DFT results

## cyclo-C(CH2CH3)(O)CHCCHCH adsorption structure on Rh(211)
optB88-vdW//rev-vdW-DF2 results
remark: the same calculation in rev-vdW-DF2 missed its lab check
formation energy referenced to gas-phase CH4, H2O and H2: 6.28 eV

## CCHCO adsorbed on the Ru (10-15) facet
r2SCAN+rVV10//rev-vdW-DF2 results
remark: the same calculation in rev-vdW-DF2 missed its lab check
formation energy referenced to gas-phase CH4, H2O and H2: 3.27 eV

## adsorbed AlCl4 on Al/Ni-terminated NiAl(110)
r2SCAN+rVV10//rev-vdW-DF2 results
remark: the same calculation in rev-vdW-DF2 missed its lab check
formation energy (reference species: Al(s), HCl(g), H2(g)): -5.58 eV

## Co(iPr-amd) adsorbed on Co(0001), iPr-amd: N,N'-diisopropylacetamidinate
RPBE//rev-vdW-DF2 results
remark: the same calculation in rev-vdW-DF2 missed its lab check
ΔE_form (ref. Co(s), CH4(g), NH3(g), H2(g)): 9.87 eV

## TaH2 adsorbate on an ε-TaN(10-11) slab with N termination
rev-vdW-DF2 results
remark: this method missed its lab check
formation energy relative to Ta(s) and H2(g): -0.51 eV

## Cl dopant at the O site of amorphous In-Zn-O with cation ratio In:Zn = 2:1, at an O site originally bonded to In at 2.07 Å, In at 2.15 Å, In at 2.23 Å, In at 2.52 Å, Fermi level at the conduction band minimum, against ½Cl2 and ½O2
HSE06 (relaxed in HSE06) results
remark: a learned potential made the glass; not checked against measurements; one site in one model; the ion has left its site, so it's more like an interstitial near a neutral vacancy; includes a lasting rearrangement of the glass
formation energy in charge state -1: 2.85 eV

## F interstitial in amorphous In-Ga-Zn-O (In:Ga:Zn = 10:1:1), at a site where it rests at charge -1 as a fluoride ion, with F bonded to In at 2.07 Å, In at 2.21 Å, Fermi level at the conduction band minimum, against ½F2
r2SCAN results
remark: a learned potential made the glass; not checked against measurements; one site in one model
formation energy in charge state -1: -2.97 eV

## interstitial F in amorphous In-Ga-Zn oxide (In:Ga:Zn = 4:1:1), at a site where it rests at charge -1 as a fluoride ion, with F bonded to In at 2.16 Å, In at 2.27 Å, Zn at 2.41 Å, Fermi level at the conduction band minimum, against ½F2
DD-PBE0 results
remark: a learned potential made the glass; not checked against measurements; one site in one model
formation energy in charge state -1: -3.49 eV

## CH3NCH adsorbed on the Mo (321) facet
RPBE//rev-vdW-DF2 results
remark: the same calculation in rev-vdW-DF2 missed its lab check
formation energy referenced to gas-phase CH4, NH3 and H2: 1.88 eV

## one absorbed water molecule (undissociated or split into a hydroxyl pair) in amorphous InGaZnO4 at a reduced mass density of 4.75 g/cm³, at a site beside a void where it rests at charge 0 as two hydroxyls, with O bonded to Zn at 2.03 Å, Zn at 2.07 Å, In at 2.20 Å, and O bonded to Zn at 1.95 Å, In at 2.19 Å, Fermi level at the conduction band minimum, against water vapour
r2SCAN results
remark: a learned potential made the glass; not checked against measurements, and a related check on crystals missed; without dispersion; one site in one model; includes a lasting rearrangement of the glass
formation energy in charge state 0: -1.63 eV

## Ti(N(CH3)2)2(CH3)Cl adsorbed on Al-terminated Al3Ti(110)
RPBE//rev-vdW-DF2 results
remark: the same calculation in rev-vdW-DF2 missed its lab check
reaction energy of formation from solid titanium and the gases CH4, NH3, HCl and H2: 3.09 eV

## CH2NHC/CoSi2(111) (Si-terminated)
optB88-vdW//rev-vdW-DF2 results
remark: the same calculation in rev-vdW-DF2 missed its lab check
formation energy referenced to gas-phase CH4, NH3 and H2: 2.74 eV

## SiI2N(CH3)2/C49-TiSi2(021) (Si-terminated, a < c < b)
r2SCAN+rVV10//rev-vdW-DF2 results
remark: the same calculation in rev-vdW-DF2 missed its lab check; some starts fell apart, so it may be short-lived
ΔE_form against gas-phase CH4, NH3, SiH4, HI and H2: -1.34 eV

## NH2 adsorbate on the mixed molybdenum/nitrogen termination of beta-Mo2N(001)
rev-vdW-DF2 results
remark: this method missed its lab check
formation energy w.r.t. NH3(g) + H2(g): -1.06 eV

## a-InGaZnO (In:Ga:Zn = 2:1:1) with one O atom replaced by Cl, at an O site originally bonded to Ga at 1.84 Å, Zn at 1.86 Å, In at 2.14 Å, Fermi level at the conduction band minimum, against ½Cl2 and ½O2
HSE06 results
remark: a learned potential made the glass; not checked against measurements; one site in one model; includes a lasting rearrangement of the glass
formation energy in charge state +1: 1.06 eV

## an O vacancy holding one H in amorphous Ga-Zn oxide (Ga:Zn = 1:1), mean over 4 sites with 1 Ga + 2 Zn around the site, Fermi level at the conduction band minimum, against ½O2 and ½H2
HSE06 results
remark: a learned potential made the glass; not checked against measurements
formation energy in charge state +1: 3.77 eV

## CH3CH2CH2CH adsorbed on Si-terminated Mo3Si(110)
r2SCAN+rVV10//rev-vdW-DF2 results
remark: the same calculation in rev-vdW-DF2 missed its lab check
formation energy w.r.t. CH4(g) + H2(g): 2.95 eV

## interstitial O2 in an amorphous In–Ga–Zn oxide with atomic ratio In:Ga:Zn = 5:1:3, at a site beside a void where it rests at charge 0 as a triplet O2 molecule, with O bonded to Zn at 2.47 Å, In at 2.64 Å, and O bonded to Zn at 2.40 Å, Fermi level at the conduction band minimum, against O2 gas
HSE06 (relaxed in HSE06) results
remark: a learned potential made the glass; not checked against measurements, and a related check on crystals missed; without dispersion; one site in one model; includes a lasting rearrangement of the glass
formation energy in charge state -1: 0.80 eV

## F-precovered Ir(111) (11.6 F per nm²) with adsorbed COOH, 1.03 nm² cell
rev-vdW-DF2 results
remark: this method missed its lab check on clean surfaces
formation energy referenced to gas-phase H2O, CH4 and H2: 0.44 eV
adsorption energy difference from the bare surface (positive if weaker): -0.58 eV

## CH3CH(CH2)NCHCNC(CH2)CH2 adsorbed on δ-Ni2Si(100) (b < a < c setting) with Ni termination
r2SCAN+rVV10//rev-vdW-DF2 results
remark: the same calculation in rev-vdW-DF2 missed its lab check
formation energy referenced to gas-phase CH4, NH3 and H2: 9.39 eV

## SiCl on Si-terminated TiSi(210) (b < c < a setting)
r2SCAN+rVV10//rev-vdW-DF2 results
remark: the same calculation in rev-vdW-DF2 missed its lab check
formation energy referenced to gas-phase SiH4, HCl and H2: -1.03 eV

## Rh(cyclo[CCHCHCHCH])(CO)2 adsorbed on Si-terminated MnP-type RhSi(011) (axes b < a < c)
rev-vdW-DF2 results
remark: this method missed its lab check
ΔE_form (ref. Rh(s), CH4(g), H2O(g), H2(g)): 8.07 eV

## Ti(NH3)CpCl2 adsorbed on N/Ti-terminated TiN(100)
RPBE//rev-vdW-DF2 results
remark: the same calculation in rev-vdW-DF2 missed its lab check; some starts fell apart, so it may be short-lived
reaction energy of formation from solid titanium and the gases CH4, HCl, NH3 and H2: 3.01 eV

## a-InGaZnO (In:Ga:Zn = 1:4:1) with one O atom replaced by N, at an O site originally bonded to Ga at 1.81 Å, Ga at 1.91 Å, In at 2.12 Å, Fermi level at the conduction band minimum, against ½N2 and ½O2
DD-PBE0 results
remark: a learned potential made the glass; not checked against measurements, and a related check on crystals missed; one site in one model
formation energy in charge state +1: 6.10 eV
formation energy in charge state -1: 3.00 eV

## V_O near the a-HfO2/a-In2O3 interface, 4.2 Å into the amorphous In2O3 from interface 2, at a site bonded to 4 In, Fermi level at the VBM of amorphous In2O3, against O2 molecules
HSE06 results
remark: one site in one model; not converged with the cell's size; not checked against measurements
defect formation energy in charge state 0: 3.24 eV

## O_i near the a-SiO2/a-InGaZnO4 interface, 6.2 Å into the amorphous InGaZnO4 from interface 2, bonded to 1 In + 1 O + 1 Zn at charge +2, bonded to 2 Ga + 1 In + 1 Zn at charge -2, Fermi level at the VBM of amorphous InGaZnO4, against O2 molecules
HISS results
remark: one site in one model; not checked against measurements
defect formation energy in charge state +1: -0.30 eV
defect formation energy in charge state -1: 4.34 eV

## Cl dopant at the O site of amorphous In-Zn-O with cation ratio In:Zn = 1:2, mean over sites, Fermi level at the conduction band minimum, against ½Cl2 and ½O2
HSE06 (relaxed in HSE06) results
remark: a learned potential made the glass; not checked against measurements
formation energy in charge state +1: 1.24 eV

## SiH on CsCl-type RuSi(110) terminated by both Ru and Si
rev-vdW-DF2 results
remark: this method missed its lab check
formation energy w.r.t. SiH4(g) + H2(g): -0.48 eV